Simulation summary

When a free-standing 0.44 nm thick (0001) film of hexagonal tantalum disilicide [P6₂22, hexagonal] (2 ML thick) is calculated with RPBE on rescaled r²SCAN geometries, the density of states at the Fermi level is 0.589 states/(eV atom).

When bis(2,4-dimethylpentadienyl)ruthenium adsorbed on a full inhibitor layer of acetylacetone (enol) (bound by Hacac + NH2* → C5H7O2* + NH3; 3.4 per nm²), less one molecule per cell, on amorphous Si₃N₄ surface with 4.3 NH₂ nm⁻² and 4.3 NH nm⁻² (supercell area 1.16 nm², p_gas = 10 Pa) is calculated with transition-state theory on optB88-vdW//r²SCAN+rVV10 (remark: not checked against measurements; one patch of a glass that a learned potential made; the slab has a lower form; with estimated vibrations), the log10 of the equilibrium fractional coverage of the molecular (non-dissociated) precursor state at 250 °C, ignoring its reactions is -4.6.

We ran LAK on r²SCAN geometries on an O atom (bonded to 3 In; 3.63 Å from the defect) at interstitial H (charge +1; as a hydroxyl; nearest metals In at 2.6 Å, In at 2.6 Å, In at 2.6 Å, In at 3.1 Å and In at 3.5 Å) in amorphous In₂O₃ (a-In₂O₃) (remark: such values missed their lab check; a learned potential made the glass) and found that its ¹⁷O quadrupole coupling constant (C_Q) is 5.11 MHz.

We ran CCSD(T)//ωB97X-D3(BJ) on gaseous In(PH3) (name: (phosphine)indium) (remark: not checked against measurements) and found that its vertical IE is 5.27 eV, its adiabatic ionization potential is 5.16 eV, its vertical EA is 0.28 eV, its adiabatic electron affinity (AEA) is 0.36 eV and its vertical detachment energy of the anion is 0.37 eV.

We ran r²SCAN on r²SCAN+rVV10 geometries on an O atom (in C5CrO5; bonded to C; one of 3 alike) of reacted Cr(CO)6 (split into C5CrO5 (on Ru) and CO (on Ru)) on Ru(0001)-p(2×2)-O (θ = 1/4, hcp sites) (at a coverage of 0.99/nm²) (remark: other products may be lower) and found that its Bader effective charge of oxygen in the ground state is -1.12 e, its Bader charge of O with the core hole (hole charge included) is -0.71 e, its core-hole-induced increase in the adsorbate's Bader electron count (overestimates CT) is 0.88 and its range (max − min) of O 1s shifts over like atoms in the initial-state approximation is 0.20 eV.

We ran r²SCAN on a Ge dangling bond (backed by two Ge and one O) near the interface of GeO2 on Ge(001) (0.9 Å into the Ge from interface 1, total charge 0, reaction: Ge• + H2 → Ge-H + H) (remark: one path at one site in one model; the released atom ends up bonded, not free; not checked against measurements) and found that its IS energy referenced to the separated reactants, neutral dangling bond and gas-phase H₂ is 0.38 eV, its energy at the top of the minimum-energy path relative to the unreacted neutral dangling bond and isolated H₂ is 1.68 eV and its reaction energy ΔEr with non-interacting reactants and non-interacting products is 1.70 eV.

When the gas-phase ion-pair formation e⁻ + SbHF2 → SbHF⁺ + F⁻ + e⁻ is calculated with PBE0-D3(BJ)//ωB97X-D3(BJ) (remark: not checked against measurements), the thermochemical onset at 0 K is 10.02 eV.

When the saddle point for the gas-phase MoBr₄ + SiH₂Cl₂ → MoBr₃Cl + SiH₂BrCl ligand-exchange reaction (S = 1 pathway) is calculated with ωB97X-D3(BJ), the incipient Si–Br bond distance is 2.52 Å and the MBO of the forming Si–Br bond is 0.61.